Computed values

- IrCaSb2 [P4/nmm], Mössbauer signal from 193Ir nuclei: r2SCAN quadrupole splitting (Ir) -0.61 mm/s, field gradient Vzz (Ir) -3.95 ×10²¹ V/m², field gradient's asymmetry (Ir) 0.00
- IrTi2Te6 [C2/m], Mössbauer signal from 193Ir nuclei: r²SCAN+rVV10 quadrupole splitting (Ir) 1.59 mm/s, field gradient Vzz (Ir) 10.3 ×10²¹ V/m², field gradient's asymmetry (Ir) 0.17
- AuIrS2O8 [C2/m], Mössbauer signal from 197Au nuclei: r2SCAN quadrupole splitting (Au) -2.26 mm/s, field gradient Vzz (Au) -20.9 ×10²¹ V/m², field gradient's asymmetry (Au) 0.35
- GaAuV6 [C2/m], Mössbauer signal from 197Au nuclei: r2SCAN quadrupole splitting (Au) 1.40 mm/s, field gradient Vzz (Au) 13.2 ×10²¹ V/m², field gradient's asymmetry (Au) 0.04
- LaIr2Al3 [Cmcm], 193Ir Mössbauer spectrum: r2SCAN quadrupole splitting (Ir) -4.11 mm/s, field gradient Vzz (Ir) -26.5 ×10²¹ V/m², field gradient's asymmetry (Ir) 0.18
- Hf3Ir2In3 [P-62m], 193Ir Mössbauer spectrum: r2SCAN quadrupole splitting (Ir) 3.28 mm/s, field gradient Vzz (Ir) 21.3 ×10²¹ V/m², field gradient's asymmetry (Ir) 0.00
- Sn2PtIr [Pmma], Mössbauer signal from 193Ir nuclei: r2SCAN quadrupole splitting (Ir) -4.66 mm/s, field gradient Vzz (Ir) -30.2 ×10²¹ V/m², field gradient's asymmetry (Ir) 0.01
- IrV2C [R3m], Mössbauer signal from 193Ir nuclei: r2SCAN quadrupole splitting (Ir) -2.39 mm/s, field gradient Vzz (Ir) -15.5 ×10²¹ V/m², field gradient's asymmetry (Ir) 0.00
- AuMg3Y4 [P4/mmm], Mössbauer signal from 197Au nuclei: r2SCAN quadrupole splitting (Au) -1.40 mm/s, field gradient Vzz (Au) -13.2 ×10²¹ V/m², field gradient's asymmetry (Au) 0.00
- AuGe [P63/mmc], 197Au Mössbauer spectrum: r2SCAN quadrupole splitting (Au) -0.88 mm/s, field gradient Vzz (Au) -8.29 ×10²¹ V/m², field gradient's asymmetry (Au) 0.00
- Ir2FeCr [Pmmm], Mössbauer signal from 193Ir nuclei: r2SCAN quadrupole splitting (Ir) 1.98 mm/s, field gradient Vzz (Ir) 12.8 ×10²¹ V/m², field gradient's asymmetry (Ir) 0.06
- TiRhIrGe [I-4m2], 193Ir Mössbauer spectrum: r2SCAN quadrupole splitting (Ir) -0.02 mm/s, field gradient Vzz (Ir) -0.116 ×10²¹ V/m², field gradient's asymmetry (Ir) 0.00
- IrFeCr [P-6m2], Mössbauer signal from 193Ir nuclei: r2SCAN quadrupole splitting (Ir) -2.94 mm/s, field gradient Vzz (Ir) -19.1 ×10²¹ V/m², field gradient's asymmetry (Ir) 0.00
- Ga9Ir2Y3 [Immm], Mössbauer signal from 193Ir nuclei: r2SCAN quadrupole splitting (Ir) -1.29 mm/s, field gradient Vzz (Ir) -7.81 ×10²¹ V/m², field gradient's asymmetry (Ir) 0.67
- AuFrSe2 [P4/mbm], Mössbauer signal from 197Au nuclei: r²SCAN+rVV10 quadrupole splitting (Au) 2.19 mm/s, field gradient Vzz (Au) 19.7 ×10²¹ V/m², field gradient's asymmetry (Au) 0.53
- Sn6Au3Sr2 [P-62m], Mössbauer signal from 197Au nuclei: r2SCAN quadrupole splitting (Au) -0.70 mm/s, field gradient Vzz (Au) -6.19 ×10²¹ V/m², field gradient's asymmetry (Au) 0.62
- ScCuAu2 [Pmmn], 197Au Mössbauer spectrum: r2SCAN quadrupole splitting (Au) 0.47 mm/s, field gradient Vzz (Au) 4.38 ×10²¹ V/m², field gradient's asymmetry (Au) 0.08
- Sn4IrNi3La2 [P-4m2], Mössbauer signal from 193Ir nuclei: r2SCAN quadrupole splitting (Ir) -1.53 mm/s, field gradient Vzz (Ir) -9.95 ×10²¹ V/m², field gradient's asymmetry (Ir) 0.00
- AuY6Se2S3 [C2/m], Mössbauer signal from 197Au nuclei: r2SCAN quadrupole splitting (Au) -0.42 mm/s, field gradient Vzz (Au) -3.88 ×10²¹ V/m², field gradient's asymmetry (Au) 0.28
- SnZrAu2 [I4/mmm], Mössbauer signal from 197Au nuclei: r2SCAN quadrupole splitting (Au) -0.64 mm/s, field gradient Vzz (Au) -6.04 ×10²¹ V/m², field gradient's asymmetry (Au) 0.00
- Ba3IrC4 [C2/m], 193Ir Mössbauer spectrum: r2SCAN quadrupole splitting (Ir) -12.00 mm/s, field gradient Vzz (Ir) -77.7 ×10²¹ V/m², field gradient's asymmetry (Ir) 0.09
- IrNiZr [P63/mmc], Mössbauer signal from 193Ir nuclei: r2SCAN quadrupole splitting (Ir) -3.57 mm/s, field gradient Vzz (Ir) -23.1 ×10²¹ V/m², field gradient's asymmetry (Ir) 0.00
- Au4Pd5Ca2 [Fmmm], Mössbauer signal from 197Au nuclei: r2SCAN quadrupole splitting (Au) -2.07 mm/s, field gradient Vzz (Au) -19.3 ×10²¹ V/m², field gradient's asymmetry (Au) 0.21
- AuRb4O4 [I4/m], Mössbauer signal from 197Au nuclei: r2SCAN quadrupole splitting (Au) 0.77 mm/s, field gradient Vzz (Au) 7.30 ×10²¹ V/m², field gradient's asymmetry (Au) 0.00